DFT results

When randomly placed Si atoms on Ca sites in CaSi2 in R-3m (6.1 per 100 lattice sites, or 18% of the Ca sites) is calculated with PBEsol (remark: many defects may have changed form on relaxing; not fully relaxed), the d$_{min}$(Ca–Ca) is 3.63 Å, the shortest Ca–Si distance is 2.81 Å and the d$_{min}$(Si–Si) is 2.32 Å.